DFT results

B3LYP-D4/C-PCM run on the first transition state in the aqueous oxidation of the Si-H bond of Si(SiH3)3-H (a cluster model of silicon) by H2O2, 1 further explicit water, etchant at 1 mol/L, multistep oxidation; at this point: Si-O forms finished: length of the Si–H bond to the leaving group = 1.539 Å, abs(ν_imag) = 78 1/cm, interatomic distance r(Si-O) for the developing bond = 2.314 Å, angle of the bond being formed to the leaving-group bond = 174 deg
DFT-r2SCAN run on a-In-Ga-O (cation ratio In:Ga = 1:5), O atom (bonded to 3 In and 1 Ga; 2.83 Å from the defect) at an O vacancy holding one H (charge +1; as H on metal; the missing O was bonded to 1 In and 2 Ga; nearest metals Ga at 2.0 Å, In at 2.1 Å, Ga at 3.0 Å, Ga at 3.1 Å and Ga at 3.6 Å) (remark: such values missed their lab check; a learned potential made the glass) finished: C_Q (e²qQ/h) of ¹⁷O = -2.75 MHz, ηQ = 0.35
DD-r2SCAN run on diamond-cubic germanium (Fd3̄m), O–vacancy defect pair (Oᵢ–v_Ge), total magnetic moment 1 μB for q = -1 and 0 μB for q = -2 finished: charge-state transition level (-/2-) referenced to the VBM = 0.56 eV, charge-state transition level (-/2-) under the CBM = 0.15 eV
r2SCAN+rVV10 run on otherwise unpassivated GaN(101̄0) surface, reaction H2(g) + Cl* → H* + HCl(g) (exchange with a surface group; the molecule's H atom bonds to the surface group's Cl atom, and the rest of the molecule stays on the surface) at a surface Ga atom, next to an H-covered N atom, in-plane cell area 1.32 nm² (remark: the saddle covers only part of the step) finished: d(H–Cl) at the TS (bond formed) = 3.15 Å, R(H-H) in the transition-state geometry, bond broken = 0.75 Å, TS bond length of the Ga–Cl bond that is cleaved = 3.14 Å, lower bound on the TS imaginary frequency = 59 1/cm